Relaxed structures from a DFT study of interstitial C near the interface of nitrided SiO2 on 4H-SiC(11-20)

They can include metastable forms and reference structures, such as a clean host or a free molecule. Learned potentials proposed many of the starting structures, and made any amorphous part.

A periodic cell (C69H4N12O60Si107), relaxed in r2SCAN:
252
Lattice="10.6618 0 0 0 10.0772 0 0.2082 1.0451 27.3764" pbc="T T T"
Si 2.64 0.181 0.595
C 2.703 2.162 0.552
Si 8.049 0.448 0.711
Si 0.921 2.893 0.668
Si 9.955 5.403 0.681
Si 6.244 7.836 0.706
C 6.336 9.711 0.708
Si 6.366 2.883 0.76
N 0.889 4.659 0.849
Si 4.66 5.299 0.798
Si 0.946 7.856 0.784
N 6.28 4.645 0.902
N 4.668 7.053 0.906
N 10.022 7.152 0.902
N 1.015 9.622 0.856
N 7.943 2.182 0.973
C 8.971 4.691 2.148
C 3.636 9.685 2.123
Si 0.093 0.255 2.184
Si 5.398 0.284 2.192
C 0.069 2.144 2.17
C 5.374 2.167 2.212
Si 3.612 2.77 2.177
Si 8.955 2.801 2.231
C 3.611 4.663 2.208
Si 1.842 5.293 2.2
Si 7.209 5.312 2.217
C 1.898 7.173 2.225
C 7.235 7.196 2.162
Si 3.673 7.773 2.2
Si 9.003 7.825 2.188
C 8.985 9.724 2.152
Si 2.743 0.241 3.71
Si 8.09 0.269 3.734
C 2.728 2.141 3.715
Si 0.954 2.772 3.736
Si 9.853 5.309 3.737
Si 6.32 7.823 3.734
C 0.963 9.706 3.747
C 6.305 9.715 3.726
C 8.083 2.171 3.778
Si 6.292 2.786 3.753
C 0.965 4.665 3.751
C 6.307 4.681 3.761
Si 4.517 5.296 3.762
C 4.538 7.198 3.764
C 9.857 7.208 3.757
Si 0.983 7.814 3.762
Si 0.08 0.258 5.287
Si 5.413 0.26 5.271
C 0.073 2.153 5.282
C 5.402 2.154 5.283
Si 3.623 2.77 5.271
Si 8.959 2.781 5.305
C 3.626 4.66 5.289
C 8.961 4.672 5.28
Si 1.85 5.293 5.289
Si 7.185 5.302 5.294
C 1.863 7.19 5.295
C 7.194 7.197 5.278
Si 3.64 7.817 5.291
Si 8.97 7.821 5.29
C 3.634 9.706 5.264
C 8.964 9.708 5.279
Si 8.071 0.261 6.82
C 2.734 2.151 6.816
C 8.065 2.155 6.837
Si 0.958 2.775 6.822
Si 6.288 2.779 6.823
C 0.96 4.663 6.826
C 6.292 4.667 6.828
Si 4.514 5.295 6.827
Si 9.848 5.299 6.822
C 4.521 7.191 6.83
C 9.853 7.193 6.826
Si 0.968 7.814 6.826
Si 6.297 7.817 6.815
C 0.964 9.703 6.83
C 6.293 9.706 6.812
Si 2.739 10.334 6.814
C 7.185 7.191 8.35
Si 5.401 10.336 8.349
C 0.066 2.149 8.361
C 5.394 2.153 8.353
Si 3.618 2.775 8.362
Si 8.951 2.774 8.374
C 3.621 4.664 8.361
C 8.953 4.663 8.36
Si 1.845 5.294 8.362
Si 7.178 5.298 8.362
C 1.854 7.189 8.358
Si 3.629 7.815 8.366
Si 8.961 7.814 8.359
C 3.623 9.704 8.359
C 8.958 9.702 8.36
Si 0.072 10.332 8.373
C 2.723 2.148 9.908
C 8.053 2.149 9.912
Si 0.943 2.767 9.905
Si 6.277 2.776 9.891
C 0.949 4.656 9.897
C 6.284 4.665 9.897
Si 4.509 5.295 9.897
Si 9.835 5.289 9.9
C 4.521 7.192 9.906
C 9.85 7.184 9.892
Si 0.967 7.808 9.894
Si 6.297 7.814 9.886
C 0.958 9.698 9.925
C 6.289 9.702 9.88
Si 2.734 10.329 9.907
Si 8.066 10.332 9.9
C 10.711 2.14 11.441
C 5.389 2.159 11.422
C 3.627 4.669 11.432
C 8.931 4.652 11.441
Si 1.841 5.279 11.429
Si 7.158 5.297 11.437
C 1.857 7.187 11.417
C 7.185 7.194 11.417
Si 8.972 7.811 11.426
C 8.947 9.703 11.442
Si 5.406 10.335 11.411
Si 3.6 2.776 11.451
Si 8.927 2.758 11.463
Si 3.638 7.811 11.45
C 3.618 9.707 11.454
Si 10.724 10.32 11.478
C 8.023 2.134 13.04
C 2.671 2.153 13.029
Si 0.895 2.731 13.009
Si 6.254 2.778 12.982
C 0.935 4.635 12.973
C 6.269 4.669 13.014
Si 4.486 5.299 12.995
Si 9.847 5.293 12.951
C 4.557 7.182 13.019
C 9.892 7.181 12.957
Si 0.998 7.798 12.973
Si 6.323 7.807 12.976
C 6.297 9.702 12.95
Si 2.707 10.345 13.002
Si 8.074 10.307 13.01
C 0.952 9.687 13.082
N 2.013 7.112 14.238
N 10.578 2.014 14.326
N 5.226 2.145 14.262
N 3.494 4.633 14.306
N 7.325 7.146 14.275
Si 1.883 5.378 14.408
Si 8.938 7.824 14.438
N 9.01 9.588 14.351
Si 5.343 10.456 14.369
Si 8.993 2.774 14.534
Si 3.64 2.879 14.459
C 8.995 4.675 14.529
Si 7.238 5.386 14.464
Si 3.586 7.828 14.482
C 3.645 9.693 14.478
Si 10.598 10.339 14.573
H 3.138 10.052 15.384
O 6.316 10.066 15.586
O 0.915 5.158 15.724
O 9.645 7.112 15.747
H 8.412 2.283 15.803
O 6.45 4.935 15.804
Si 9.972 5.497 15.897
O 4.157 7.319 15.917
O 3.102 2.524 15.972
O 0.42 9.911 16.1
O 4.122 4.67 17.11
Si 5.707 5.033 17.218
Si 6.347 9.977 17.169
Si 3.284 3.318 17.392
O 9.49 5.008 17.359
Si 4.596 7.569 17.45
O 7.721 9.289 17.595
O 5.085 9.097 17.656
Si 0.498 9.944 17.738
O 6.366 1.384 17.751
O 5.806 6.542 17.776
O 1.851 3.577 18.065
O 0.405 1.406 18.19
O 6.36 3.964 18.231
O 1.899 9.349 18.282
O 4.16 2.476 18.474
O 3.386 7.274 18.48
O 10.027 9.124 18.576
Si 5.766 2.532 18.685
Si 9.784 4.99 18.943
Si 0.916 2.672 19.033
Si 8.474 9.252 19.017
O 0.334 6.026 19.27
O 10.257 3.519 19.421
Si 2.672 8.422 19.365
O 8.502 5.473 19.813
O 7.83 8.011 19.823
O 8.215 10.577 19.925
O 3.843 9.238 20.107
O 6.211 2.278 20.198
O 1.791 2.257 20.324
O 1.71 7.808 20.521
Si 0.563 6.701 20.726
Si 8.328 6.795 20.752
Si 7.115 1.151 20.927
O 9.803 7.29 21.255
O 6.096 10.053 21.393
Si 4.503 9.755 21.478
O 3.774 1.08 21.778
Si 2.393 1.897 21.767
O 0.898 5.558 21.84
O 7.335 6.524 21.992
O 7.888 1.915 22.121
O 9.24 4.274 22.385
O 1.246 1.012 22.511
O 4.246 8.627 22.607
O 2.735 3.21 22.672
Si 8.1 3.263 22.988
O 6.73 4.146 23.025
Si 10.549 5.021 22.998
Si 6.735 5.749 23.3
O 5.234 6.321 23.601
O 0.591 3.927 23.917
Si 4.928 7.905 23.877
O 10.196 6.229 23.995
Si 2.073 3.394 24.137
O 6.399 8.523 24.059
Si 1.106 10.831 24.104
O 8.604 2.81 24.46
O 1.922 9.521 24.534
O 10.219 10.797 24.48
O 7.671 5.932 24.63
O 1.888 1.965 24.869
O 7.643 10.504 24.938
O 8.907 8.199 24.977
O 2.849 4.365 25.145
Si 9.086 6.597 25.094
Si 8.916 1.388 25.159
O 4.042 8.219 25.201
Si 7.481 8.93 25.164
Si 2.865 9.159 25.797
O 5 3.202 25.876
C 6.159 3.101 26.439
Si 3.699 4.129 26.487
O 9.515 6.125 26.589
O 6.98 8.437 26.619
O 3.408 10.476 26.637
O 9.179 1.375 26.75
H 0.385 3.619 26.81
O 4.261 5.601 26.848
O 1.899 8.358 26.819
H 6.023 11.078 27.168

A periodic cell (C69H4N12O60Si107), relaxed in r2SCAN:
252
Lattice="10.6618 0 0 0 10.0772 0 0.2082 1.0451 27.3764" pbc="T T T"
Si 2.634 0.166 0.622
C 2.726 2.123 0.58
Si 0.948 2.874 0.648
Si 9.942 5.391 0.69
Si 6.188 7.8 0.725
C 6.296 9.669 0.729
Si 8.015 0.354 0.78
Si 6.268 2.83 0.788
Si 4.586 5.27 0.79
Si 0.931 7.841 0.788
N 7.855 2.11 0.913
N 0.868 4.64 0.86
N 6.211 4.585 0.906
N 4.617 7.022 0.924
N 10.01 7.138 0.928
N 1.006 9.602 0.873
C 0.04 2.119 2.146
C 8.93 4.655 2.131
C 3.615 9.649 2.148
Si 0.072 0.231 2.193
Si 5.371 0.251 2.221
Si 3.582 2.735 2.216
Si 8.91 2.761 2.18
C 3.579 4.631 2.231
Si 1.814 5.265 2.211
Si 7.162 5.27 2.207
C 1.872 7.146 2.233
C 7.201 7.158 2.164
Si 3.642 7.742 2.224
Si 8.977 7.788 2.207
C 8.96 9.686 2.21
C 5.347 2.134 2.255
Si 2.716 0.21 3.728
C 2.691 2.109 3.74
Si 0.916 2.744 3.734
Si 9.818 5.271 3.737
Si 6.295 7.789 3.746
C 6.282 9.681 3.748
Si 8.065 0.24 3.765
C 8.061 2.143 3.761
Si 6.269 2.759 3.774
C 0.932 4.637 3.758
C 6.281 4.652 3.77
Si 4.491 5.266 3.773
C 4.514 7.167 3.781
C 9.828 7.171 3.77
Si 0.954 7.785 3.768
C 0.936 9.678 3.759
Si 0.057 0.233 5.299
Si 5.39 0.232 5.287
C 0.046 2.127 5.287
C 5.378 2.128 5.3
Si 3.596 2.744 5.287
Si 8.935 2.755 5.3
C 3.6 4.634 5.301
C 8.935 4.644 5.286
Si 1.823 5.266 5.295
Si 7.161 5.276 5.3
C 1.839 7.163 5.301
C 7.172 7.17 5.289
Si 3.617 7.79 5.304
Si 8.946 7.793 5.302
C 3.61 9.679 5.28
C 8.942 9.682 5.302
C 2.712 2.128 6.832
C 8.044 2.133 6.84
Si 0.936 2.752 6.828
Si 6.266 2.756 6.834
C 0.938 4.641 6.834
C 6.271 4.645 6.837
Si 4.493 5.272 6.836
Si 9.827 5.275 6.828
C 4.501 7.168 6.841
C 9.833 7.169 6.836
Si 0.947 7.792 6.834
Si 6.277 7.795 6.825
C 0.944 9.681 6.841
C 6.274 9.682 6.826
Si 2.719 10.312 6.827
Si 8.051 10.315 6.835
C 5.376 2.134 8.365
C 10.71 2.13 8.369
Si 3.6 2.756 8.374
Si 8.933 2.755 8.377
C 3.603 4.645 8.372
C 8.936 4.644 8.368
Si 1.827 5.275 8.369
Si 7.161 5.279 8.369
C 1.837 7.17 8.365
C 7.168 7.172 8.358
Si 3.612 7.796 8.375
Si 8.944 7.795 8.368
C 3.607 9.686 8.37
C 8.941 9.684 8.373
Si 5.384 10.317 8.359
Si 10.717 10.314 8.382
C 2.708 2.134 9.921
C 8.039 2.135 9.919
Si 0.929 2.753 9.911
Si 6.263 2.762 9.899
C 0.935 4.642 9.905
C 6.27 4.651 9.906
Si 4.496 5.28 9.904
Si 9.821 5.274 9.908
C 4.508 7.177 9.913
C 9.837 7.169 9.899
Si 0.953 7.793 9.9
Si 6.284 7.8 9.893
C 0.944 9.683 9.931
C 6.276 9.688 9.888
Si 2.72 10.315 9.916
Si 8.053 10.318 9.909
C 5.378 2.149 11.43
C 10.7 2.13 11.448
C 3.616 4.658 11.442
Si 1.83 5.268 11.435
Si 7.148 5.287 11.443
C 1.847 7.175 11.423
C 7.176 7.183 11.423
Si 8.963 7.8 11.433
Si 5.395 10.324 11.417
Si 8.916 2.747 11.47
Si 3.589 2.766 11.461
C 8.921 4.641 11.454
Si 3.628 7.8 11.455
C 3.608 9.697 11.462
C 8.937 9.692 11.45
Si 10.714 10.309 11.481
C 2.661 2.147 13.042
C 8.015 2.129 13.049
Si 0.887 2.726 13.015
Si 6.246 2.775 12.986
C 0.928 4.629 12.983
C 6.263 4.664 13.021
Si 4.479 5.293 13.002
Si 9.841 5.286 12.965
C 4.551 7.175 13.02
C 9.886 7.173 12.964
Si 0.994 7.791 12.979
Si 6.317 7.801 12.979
C 6.289 9.695 12.953
Si 2.701 10.34 13.009
Si 8.066 10.302 13.017
C 0.948 9.68 13.081
N 2.013 7.11 14.247
N 10.571 2.011 14.328
N 5.217 2.148 14.262
N 3.488 4.631 14.316
N 7.321 7.144 14.281
Si 1.879 5.375 14.416
Si 8.934 7.823 14.442
N 9.008 9.584 14.354
Si 5.34 10.461 14.367
Si 8.988 2.77 14.545
Si 3.635 2.878 14.47
Si 7.238 5.385 14.469
Si 3.589 7.826 14.482
C 3.646 9.691 14.486
C 8.994 4.673 14.553
Si 10.597 10.336 14.562
H 3.137 10.047 15.392
O 6.352 10.12 15.568
O 0.915 5.159 15.734
H 8.411 2.275 15.814
O 6.452 4.935 15.809
O 9.643 7.119 15.753
Si 9.976 5.508 15.922
O 4.194 7.329 15.906
O 3.123 2.532 15.996
O 0.452 9.91 16.075
O 4.143 4.693 17.126
Si 6.413 10.029 17.147
Si 5.728 5.056 17.229
Si 3.318 3.333 17.409
O 9.535 5.07 17.417
Si 4.648 7.607 17.429
O 7.814 9.376 17.545
O 5.17 9.123 17.627
Si 0.548 10.004 17.703
O 6.41 1.426 17.754
O 5.838 6.567 17.775
O 0.376 1.475 18.11
O 1.89 3.602 18.086
O 1.987 9.498 18.244
O 6.393 4.004 18.25
O 4.204 2.502 18.493
O 3.423 7.369 18.454
O 10.109 9.164 18.563
Si 5.811 2.567 18.697
Si 0.93 2.683 19.011
Si 9.87 5.047 18.997
Si 8.548 9.304 18.974
O 0.433 6.068 19.319
Si 2.758 8.558 19.321
O 10.311 3.56 19.452
O 7.894 8.043 19.737
O 8.61 5.519 19.91
O 8.266 10.604 19.912
O 3.967 9.341 20.05
O 6.276 2.321 20.206
O 1.794 2.166 20.272
O 1.773 7.982 20.468
Si 0.665 6.848 20.726
Si 8.43 6.911 20.744
Si 7.204 1.212 20.93
O 9.895 7.45 21.208
Si 4.566 9.81 21.47
O 6.158 10.158 21.462
Si 2.346 1.847 21.741
O 3.756 1.08 21.816
O 1.083 5.817 21.906
O 7.444 6.73 22
O 8.069 2.01 22.054
O 1.186 0.964 22.466
O 9.713 4.216 22.488
O 4.27 8.637 22.541
O 2.632 3.176 22.625
O 6.997 4.308 22.8
Si 8.341 3.386 22.872
Si 0.192 5.224 23.129
Si 6.816 5.869 23.233
O 5.27 6.343 23.498
Si 4.909 7.91 23.831
O 10.157 6.403 23.955
O 6.358 8.567 24.051
Si 1.042 10.833 24.062
Si 2.29 3.411 24.19
O 1.197 4.581 24.211
O 10.161 10.633 24.449
O 1.963 9.608 24.518
O 7.634 6.036 24.625
C 8.793 2.958 24.664
O 1.594 2.085 24.807
O 8.853 8.254 25.046
O 7.563 10.521 25.037
O 3.575 3.738 25.1
Si 9.069 6.644 25.108
O 4.002 8.208 25.149
Si 7.401 8.922 25.201
Si 8.957 1.209 25.298
O 9.213 3.887 25.348
Si 2.859 9.173 25.788
Si 4.037 3.98 26.629
O 9.505 6.188 26.597
O 6.871 8.39 26.624
O 3.399 10.49 26.635
O 5.594 3.458 26.831
H 0.429 3.599 26.789
O 1.874 8.379 26.798
O 9.212 1.127 26.884
O 4.113 5.608 26.854
H 5.979 11.072 27.211

A periodic cell (C69H4N12O60Si107, charge +1, net moment 1 μB), relaxed in r2SCAN:
252
Lattice="10.6618 0 0 0 10.0772 0 0.2082 1.0451 27.3764" pbc="T T T"
Si 2.661 0.17 0.606
C 2.756 2.132 0.578
Si 8.014 0.403 0.706
Si 0.995 2.886 0.676
Si 6.218 7.825 0.742
C 6.306 9.693 0.706
Si 6.286 2.858 0.789
Si 4.616 5.297 0.808
Si 10.082 5.401 0.783
Si 0.97 7.852 0.811
N 7.881 2.158 0.889
N 0.972 4.638 0.93
N 6.243 4.614 0.905
N 4.648 7.048 0.917
N 10.047 7.146 0.935
N 1.028 9.614 0.854
C 0.067 2.132 2.145
C 8.974 4.672 2.126
C 3.639 9.667 2.133
C 8.981 9.713 2.134
Si 0.097 0.247 2.181
Si 5.393 0.269 2.212
C 5.376 2.151 2.247
Si 3.615 2.75 2.224
Si 8.939 2.777 2.178
C 3.633 4.646 2.25
Si 7.199 5.293 2.211
C 1.91 7.163 2.25
C 7.233 7.18 2.165
Si 3.675 7.764 2.231
Si 9.003 7.813 2.204
Si 1.886 5.281 2.269
Si 2.737 0.228 3.722
Si 8.089 0.26 3.732
C 2.717 2.127 3.735
C 8.088 2.161 3.747
Si 0.943 2.762 3.743
C 0.956 9.697 3.746
C 6.308 9.7 3.731
Si 6.298 2.776 3.772
C 0.966 4.655 3.781
C 6.322 4.669 3.768
Si 4.535 5.284 3.788
Si 9.853 5.294 3.753
C 4.546 7.184 3.78
C 9.854 7.196 3.765
Si 0.982 7.806 3.779
Si 6.323 7.809 3.752
Si 0.077 0.251 5.292
Si 5.413 0.25 5.279
C 0.069 2.143 5.283
C 5.402 2.145 5.289
Si 3.622 2.762 5.288
Si 8.96 2.77 5.296
C 3.63 4.652 5.303
C 8.963 4.66 5.283
Si 1.853 5.285 5.315
Si 7.191 5.294 5.305
C 1.864 7.181 5.305
C 7.198 7.188 5.287
Si 3.642 7.808 5.306
Si 8.97 7.812 5.301
C 3.633 9.696 5.268
C 8.963 9.7 5.274
C 2.733 2.144 6.824
C 8.064 2.148 6.827
Si 0.957 2.768 6.828
Si 6.288 2.773 6.83
C 0.961 4.656 6.839
C 6.294 4.661 6.832
Si 4.517 5.288 6.841
Si 9.851 5.292 6.831
C 4.522 7.184 6.839
C 9.854 7.186 6.83
Si 0.968 7.809 6.836
Si 6.297 7.811 6.825
C 0.962 9.697 6.83
C 6.293 9.698 6.814
Si 2.737 10.328 6.821
Si 8.069 10.332 6.82
C 0.064 2.144 8.361
C 5.394 2.149 8.354
Si 3.618 2.771 8.37
Si 8.95 2.77 8.371
C 3.621 4.659 8.369
C 8.953 4.658 8.361
Si 1.846 5.29 8.374
Si 7.18 5.294 8.368
C 1.854 7.184 8.363
C 7.186 7.186 8.353
Si 3.629 7.811 8.375
Si 8.961 7.81 8.364
C 3.623 9.7 8.36
C 8.957 9.698 8.357
Si 0.07 10.329 8.374
Si 5.4 10.332 8.351
C 2.721 2.147 9.911
C 8.052 2.147 9.907
Si 0.943 2.766 9.906
Si 6.277 2.776 9.892
C 0.949 4.654 9.902
C 6.284 4.663 9.898
Si 4.511 5.293 9.904
Si 9.836 5.287 9.903
C 4.521 7.19 9.911
C 9.851 7.182 9.893
Si 0.966 7.807 9.898
Si 6.297 7.813 9.889
C 0.957 9.696 9.921
C 6.288 9.7 9.876
Si 2.732 10.328 9.908
Si 8.065 10.331 9.897
C 10.71 2.141 11.438
C 5.388 2.16 11.419
C 3.627 4.669 11.437
C 8.931 4.652 11.442
Si 1.842 5.28 11.433
Si 7.159 5.298 11.436
C 1.858 7.186 11.419
C 7.185 7.194 11.418
Si 8.971 7.812 11.426
C 8.945 9.703 11.437
Si 5.404 10.336 11.405
Si 3.6 2.778 11.453
Si 8.927 2.759 11.46
Si 3.638 7.812 11.454
C 3.618 9.708 11.452
Si 10.722 10.321 11.47
C 6.294 9.705 12.94
C 8.022 2.138 13.036
C 2.668 2.157 13.029
Si 0.894 2.735 13.006
Si 6.255 2.783 12.976
C 0.935 4.638 12.976
C 6.269 4.673 13.011
Si 4.486 5.303 12.998
Si 9.848 5.296 12.951
C 4.557 7.185 13.025
C 9.892 7.183 12.957
Si 0.999 7.8 12.972
Si 6.322 7.811 12.974
Si 2.702 10.349 12.994
Si 8.07 10.311 13.003
C 0.951 9.689 13.066
N 2.013 7.118 14.243
N 10.577 2.018 14.32
N 5.224 2.153 14.253
N 3.494 4.638 14.313
N 7.325 7.152 14.275
N 9.008 9.594 14.342
Si 5.33 10.466 14.345
Si 1.883 5.382 14.41
Si 8.937 7.832 14.433
Si 8.993 2.777 14.53
Si 3.641 2.884 14.456
C 8.996 4.68 14.532
Si 7.241 5.393 14.454
Si 3.585 7.837 14.486
C 3.639 9.7 14.471
Si 10.598 10.343 14.542
H 3.136 10.066 15.376
O 6.305 10.082 15.56
O 0.915 5.164 15.73
O 9.644 7.123 15.746
H 8.414 2.285 15.801
O 6.446 4.939 15.79
Si 9.974 5.511 15.892
O 4.159 7.353 15.933
O 3.124 2.526 15.979
O 0.452 9.901 16.054
O 4.131 4.687 17.121
Si 6.383 10.004 17.132
Si 5.718 5.05 17.205
Si 3.308 3.324 17.39
O 9.5 5.046 17.373
Si 4.633 7.595 17.454
O 7.795 9.345 17.486
O 6.404 1.405 17.736
O 5.157 9.11 17.682
Si 0.535 9.947 17.677
O 5.832 6.554 17.77
O 0.398 1.405 18.138
O 1.871 3.575 18.063
O 6.386 3.993 18.225
O 1.946 9.383 18.227
O 4.194 2.494 18.48
O 3.441 7.314 18.515
O 10.086 9.096 18.519
Si 5.803 2.556 18.662
Si 9.82 4.986 18.943
Si 8.528 9.251 18.905
Si 0.917 2.657 18.99
O 0.363 6.02 19.304
Si 2.692 8.479 19.34
O 10.267 3.506 19.401
O 7.853 7.989 19.66
O 8.554 5.438 19.869
O 8.261 10.544 19.857
O 3.83 9.341 20.09
O 6.291 2.304 20.171
O 1.768 2.224 20.292
O 1.711 7.881 20.494
Si 0.568 6.776 20.718
Si 8.355 6.845 20.653
Si 7.181 1.142 20.849
O 9.792 7.375 21.207
Si 4.518 9.883 21.426
O 6.125 10.091 21.354
O 3.809 1.212 21.749
Si 2.355 1.905 21.74
O 0.916 5.706 21.901
O 7.288 6.63 21.865
O 8.006 1.856 22.047
O 1.253 0.961 22.476
O 9.655 3.927 22.529
O 4.239 8.819 22.607
O 2.592 3.229 22.655
O 6.936 4.184 22.708
Si 8.246 3.19 22.903
Si 6.48 5.734 22.92
Si 10.724 5.03 23.089
O 4.971 6.334 23.135
Si 4.793 7.873 23.761
O 9.781 6.1 23.864
O 6.349 8.175 24.133
Si 0.991 10.869 24.061
Si 2.247 3.433 24.223
O 1.081 4.554 24.241
O 10.07 10.782 24.331
O 8.373 2.755 24.471
O 1.806 9.589 24.581
O 1.602 2.082 24.831
C 6.87 5.599 24.753
O 7.503 10.397 24.831
O 8.84 8.146 25.004
Si 8.777 1.302 25.086
O 3.531 3.818 25.112
O 3.918 8.178 25.093
Si 7.379 8.841 25.175
Si 9.277 6.642 25.254
O 7.754 5.761 25.558
Si 2.808 9.169 25.781
Si 4.044 4.016 26.639
O 9.958 6.162 26.577
O 6.95 8.4 26.648
O 3.395 10.481 26.601
O 9.04 1.282 26.67
O 5.61 3.501 26.817
H 0.46 3.662 26.806
O 1.893 8.348 26.826
O 4.143 5.645 26.86
H 5.962 11.075 27.196
